DFT results

At the transition-state theory on HSE06-D3(BJ)//r²SCAN+rVV10 level, the etch step (*Ge)(*GeH)(*Si)Si(OH) + HF(g) + HF(g) → (*Ge)(*Si)SiF(OH) + *GeH2 + HF(g) (HF breaking the Si-Ge dimer bond, with a second HF as the proton's relay) on slab of Si0.5Ge0.5(100) with OH and H bonded to the Si and Ge atoms of each dimer, respectively, on alternating sides of the row (reactant geometry at Si: r(Si–O) = 1.66, r(Si–Si) = 2.36, r(Si–Ge) = 2.40 and 2.46 Å, scissile bond 2.46 Å, A_cell = 1.22 nm²) (remark: r2SCAN+rVV10 missed its lab check on barriers; one random arrangement of the alloy) shows a decadic logarithm of the barrier-crossing rate constant in s⁻¹ from the adsorbed state at 25 °C of -11.4, a decadic logarithm of the barrier-crossing rate constant in s⁻¹ from the adsorbed state at 250 °C of -1.2 and a decadic logarithm of the barrier-crossing rate constant in s⁻¹ from the adsorbed state at 600 °C of 4.2.
According to PBEsol + a wind-force scattering model, the jump of one host Cu atom into a neighboring Cu vacancy in CuAl [C2/m] (2.62 Å jump with fractional vector 0.13, -0.5, -0.01, from the 4i Cu site whose nearest neighbor is Al at 2.38 Å to the 4i Cu site whose nearest neighbor is Al at 2.49 Å, cell with β = 125°) (remark: the same calculation in r2SCAN missed its lab check) has a wind effective valence times resistivity, K, with the current parallel to the atomic jump (negative sign for a wind force along the electron flow) of -83 μΩ·cm.
According to ωB97M(2)//PBE0-D3(BJ), the gas-phase reaction Rh(Me-amd)(C2H4)2 + NH3 → Rh(NH2)(C2H4)2 + HMe-amd (Me-amd: N,N'-dimethylacetamidinato) (remark: not checked against measurements; the saddle lies below the separated products; the barrier from the reactants' complex may be much higher) has a ΔH^‡ at 298 K for one step, referenced to isolated reactants of 3.9 kJ mol⁻¹.
According to CCSD(T)//PBE0-D3(BJ), the gas-phase reaction ZnMe2(NH2Me) → ZnMe2 + MeNH2 (remark: not checked against measurements) has a ΔH_diss(298 K) of the bond of 37.9 kJ mol⁻¹.
At the r²SCAN+rVV10 level, the etch step *AlF + *N + HF(g) + H2O(g) → *AlF-F + *N-H + H2O(g) (HF splitting its H-F bond over AlF and N, with H2O as the proton's relay) on AlN(0001), with three F for every four top Al atoms (site with one N initially coordinated to four Al (1.91, 1.93, 1.94, 1.95 Å), 1.00 nm² surface cell) (remark: other bonds change too; the polar slab has an unscreened field; the saddle covers only a later part of the step) shows a Al-F distance at the transition state (a bond that the reaction forms) of 1.91 Å, a O-H distance at the transition state (a bond that the reaction forms) of 1.60 Å, a N-H distance at the transition state (a bond that the reaction forms) of 1.50 Å, a scissile F–H bond length in the transition structure of 0.98 Å, a scissile O–H bond length in the transition structure of 1.08 Å and a lower bound for the imaginary wavenumber at the transition state of 355 1/cm.
According to transition-state theory on ωB97M-V//r²SCAN+rVV10, the reaction O-H* + SnCl4 → O-SnCl3* + HCl on methylated amorphous SiO2 as a model for SiOCH, with 2.8 Si–CH3 nm⁻² and 1.4 OH nm⁻² (1.45 nm² supercell, gas pressure 10 Pa) (remark: r2SCAN+rVV10 missed its lab check on sticking probabilities; one patch of a glass that a learned potential made; the slab may have a lower form) has an Arrhenius activation energy Ea with the adsorbed state as initial state, T = 250 °C of 0.82 eV, a log10 of the surface reaction rate constant relative to the adsorbed state, k in s⁻¹, T = 250 °C of 4.6, a log10 of the reverse rate constant in s⁻¹ at 250 °C of 8.0 and a log10 of the reaction probability at 250 °C of -7.4.
According to rev-vdW-DF2, the reaction Ni(tmeda)(C2H5)Cl* → Ni(tmeda)Cl* + C2H5* on Al/Ni-terminated NiAl(110) (tmeda: tetramethylethylenediamine) has a length of the breaking Ni-C bond in the transition state of 2.28 Å, a magnitude of the imaginary frequency at the transition state in the rigid-slab approximation of 351 1/cm, a total net Bader charge of the adsorbed species in the TS geometry of -0.05 e and a ΔZPE‡ (forward) of -0.08 eV.
At the rev-vdW-DF2 level, adsorbed Mo(NH3) on β-phase Mo2N(001) with a mixed Mo–N termination (remark: this method missed its lab check) shows an E_form (ref. Mo(s), NH3(g)) of 0.62 eV.
According to r2SCAN meta-GGA, polar orthorhombic (Pca21) Hf0.5Zr0.5O2 with Y on 3.12% of the cation sites and H on 1.56% of the anion sites (stress-free, one quasi-random Zr16Hf15YO63H cell) (remark: not checked against measurements) has an average high-frequency dielectric constant ε∞ of 4.86.
At the r²SCAN with semicore states level, an O atom (bonded to 4 In at 2.10 to 2.37 Å) in amorphous In-Zn-O with In:Zn = 5:1 (sample 2, generated by quenching, no defect introduced) (remark: such values missed their lab check; a learned potential made the glass) shows a C_Q (e²qQ/h) of ¹⁷O of 2.81 MHz.
At the LAK on r²SCAN geometries level, a Zn atom (bonded to 4 O; 3.31 Å from the defect) at interstitial H (charge -1; as a hydroxyl; nearest metals Ga at 2.4 Å, In at 2.6 Å, In at 2.7 Å, Zn at 3.3 Å and In at 3.6 Å) in a-In–Ga–Zn–O with cation ratio In:Ga:Zn = 3:1:2 (remark: such values missed their lab check; a learned potential made the glass; it may ionize in a larger cell; metals trap two of the electrons, and in HSE06 such forms are almost never as stable as charge +1) shows a C_Q (e²qQ/h) of ⁶⁷Zn of -29.8 MHz.
At the rev-vdW-DF2 level, Mo(CH2CHCH)Cp(CO)2 adsorbed on Mo(110) shows a length of the C–H bond in the adsorbed state of 1.15 Å and a length of the longest C-O bond within the adsorbed species of 1.36 Å.